Simulation summary

compound & space group & case & theory & remark & result \\
\hline
alpha-Al2O3 & R-3c & Na on Al's site & DD-RSH-CAM & - & photoluminescence linewidth at 300 K for recombination of a conduction-band electron with the defect in charge state -1 0.93 eV \\
HZO & P-1, #2 & chromium at the hafnium position, an ordered alloy & DD-RSH-CAM & this method missed its lab check on levels & spectral width of the emission at T = 300 K (h⁺ capture, initial q = -2) 0.92 eV \\
tetragonal rutile tin dioxide & - & calcium at the tin position & DD-RSH-CAM & - & spectral width of the emission at T = 300 K (h⁺ capture, initial q = -1) 0.68 eV \\
tetragonal barium titanate & P4mm, #99 & magnesium interstitial & DD-RSH-CAM & the perfect host is probably unstable at 0 K; a lower state may be missing; this method missed its lab check on levels & spectral width of the emission at T = 300 K (h⁺ capture, initial q = +1) 0.73 eV \\
zincblende aluminum arsenide & F-43m, #216 & iodine at the arsenic position & HSE & a charge may not be stable & spectral width of the emission at T = 300 K (h⁺ capture, initial q = +1) 0.41 eV \\
hafnon (hafnium silicate) & - & zinc at the silicon position & DD-RSH-CAM & - & photoluminescence linewidth at 300 K for recombination of a conduction-band electron with the defect in charge state -1 0.76 eV \\
β-silicon nitride & P6_3/m, #176 & aluminum interstitial & HSE & a lower state may be missing; the guest may have taken a host atom's site; this method missed its lab check on levels & spectral width of the emission at T = 300 K (h⁺ capture, initial q = 0) 0.63 eV \\
zircon-type ZrSiO4 & - & arsenic at the oxygen position & HSE & not checked against measurements & spectral width of the emission at T = 300 K (h⁺ capture, initial q = -1) 0.64 eV \\